r2SCAN predicts that monoclinic InLu23Sr12O48 [Cm] has a magnetic moment of 0.00 μB/atom.

r2SCAN gives cubic Rh2NiS4 [Fd-3m] a bulk modulus of 103 GPa.

r2SCAN predicts that rhombohedral PdBa3As2 [R-3m] has a volume of 34.9 Å³/atom.

r2SCAN predicts that monoclinic Hf12ZnCa7O32 [Cm] has a formation energy of -3.53 eV/atom.